Simulation summary

Task: estimate the r2SCAN+rVV10 result for a free-standing (1̄01) slab of monoclinic (P21/c) HfO₂ with 8 cation layers (with 4 adsorbed H₂O per face in a 35 Å² surface unit cell) (remark: not checked against measurements).
Answer: interlayer spacing between cation layers 1 and 2 (numbered from the surface, averaged over both faces) 1.895 Å, interlayer spacing between cation layers 2 and 3 (numbered from the surface, averaged over both faces) 1.994 Å, interlayer spacing between cation layers 3 and 4 (numbered from the surface, averaged over both faces) 1.973 Å and interlayer spacing between cation layers 4 and 5 (numbered from the surface, averaged over both faces) 1.965 Å

Q: What does r2SCAN+rVV10 give for a substrate-free Hf₀.₅Zr₀.₅O₂ film with a thickness of 8 cation layers, cut parallel to the (101) plane of the polar Pca21 crystal (both faces modified, each with 2 × (2 F replacing one O) per 37 Å² cell, Hf and Zr occupying alternate planes, polar along c) (remark: not checked against measurements; it may have no barrier to the lower form; only metastable)?
A: The interlayer spacing between cation layers 1 and 2 (numbered from the positively polarized surface) is 1.503 Å, the interlayer spacing between cation layers 2 and 3 (numbered from the positively polarized surface) is 2.053 Å, the interlayer spacing between cation layers 3 and 4 (numbered from the positively polarized surface) is 1.751 Å, the interlayer spacing between cation layers 4 and 5 (numbered from the positively polarized surface) is 1.865 Å, the interlayer spacing between cation layers 5 and 6 (numbered from the positively polarized surface) is 1.807 Å and the interlayer spacing between cation layers 6 and 7 (numbered from the positively polarized surface) is 1.878 Å.

Q: What does r2SCAN+rVV10 give for a vacuum-separated ZrO₂ (011) slab containing 12 cation planes and constructed from the antipolar orthorhombic structure (space group Pbca) (orientation given in the axes of a 10.1 × 5.3 × 5.1 Å cell, both faces clean) (remark: not checked against measurements)?
A: The interlayer spacing between cation layers 1 and 2 (numbered from the surface, averaged over both faces) is 1.644 Å, the interlayer spacing between cation layers 2 and 3 (numbered from the surface, averaged over both faces) is 1.886 Å, the interlayer spacing between cation layers 3 and 4 (numbered from the surface, averaged over both faces) is 1.828 Å, the interlayer spacing between cation layers 4 and 5 (numbered from the surface, averaged over both faces) is 1.831 Å, the interlayer spacing between cation layers 5 and 6 (numbered from the surface, averaged over both faces) is 1.823 Å and the interlayer spacing between cation layers 6 and 7 (numbered from the surface, averaged over both faces) is 1.832 Å.